Cr₈Os [No. 139] was studied in PET-OMat-S (machine-learned potential), where its bulk modulus B0 equals 218 GPa.

Within PET-MAD-S 1.6 (machine-learned potential), HfAgZn₆ [No. 123] is found to have a bulk modulus B0 of 96 GPa.

Within MACE-MPA-0 (machine-learned potential), SrCaSn2O6 [P4/mmm] is found to have a bulk modulus B0 of 146 GPa.

Y₂TiAg₆ [No. 191] was studied in MACE-MPA-0 (machine-learned potential), where its bulk modulus B0 equals 73 GPa.

Within r2SCAN, YbCl2 [Pnnm] is found to have a bulk modulus B0 of 29 GPa.

Ga6AsSb5 [C222] was studied in PET-MAD-S 1.6 (machine-learned potential), where its bulk modulus B0 equals 51 GPa.

SnGe2SSe2 [P3m1] was studied in PET-MAD-S 1.6 (machine-learned potential) (remark: doubtful: it relaxed to a cell whose proportions differ from the given one's by over 8%), where its bulk modulus B0 equals 27 GPa.

Within r2SCAN, Pd6Mg2B [Fm-3m] is found to have a bulk modulus B0 of 153 GPa.

Within PET-OMat-S (machine-learned potential), Be4FeGe [F-43m] is found to have a bulk modulus B0 of 150 GPa.

Within MACE-MPA-0 (machine-learned potential), NbMo₁₁ [No. 71] is found to have a bulk modulus B0 of 308 GPa.

La₄RuNi₃ [No. 25] was studied in r2SCAN (remark: doubtful: it relaxed to a cell whose proportions differ from the given one's by over 8%), where its bulk modulus B0 equals 56 GPa.

MoPt₃ [No. 166] was studied in r2SCAN, where its bulk modulus B0 equals 270 GPa.

Mg4SSe3 [Pmm2] was studied in HSE06, where its bulk modulus B0 equals 51 GPa.

Cs₂PtAs₂ [No. 63] was studied in r2SCAN, where its bulk modulus B0 equals 19 GPa.

MgTi₃Ru₄ [No. 166] was studied in PBEsol, where its bulk modulus B0 equals 207 GPa.

Nb₃Mo₅ [No. 44] was studied in PET-OMAD-S (machine-learned potential), where its bulk modulus B0 equals 216 GPa.

Within PET-OMat-S (machine-learned potential), RuCo2NiAl2 [P3m1] is found to have a bulk modulus B0 of 182 GPa.

Within PBEsol, Mg5Ru4In [P4/mmm] is found to have a bulk modulus B0 of 90 GPa.

Within rVV10, C₆H₁₈N₈O₆Se₂ [No. 2] is found to have a bulk modulus B0 of 23 GPa.

Rh4CoAl5 [P4/mmm] was studied in SevenNet-0 (machine-learned potential), where its bulk modulus B0 equals 188 GPa.

Within PBEsol, Eu₂InBi₅ [No. 139] (remark: not the ground state) is found to have a bulk modulus B0 of 50 GPa.

ordered In₀.₅Ga₀.₅As₀.₂₅Sb₀.₇₅ [No. 166] (on the lattice of In2Ga2PSb3) was studied in r2SCAN, where its bulk modulus B0 equals 69 GPa.

Within SevenNet-l3i5 (machine-learned potential), Pt5Au [P-62m] is found to have a bulk modulus B0 of 199 GPa.

SrPd2O6 [P-31m] was studied in r2SCAN, where its bulk modulus B0 equals 98 GPa.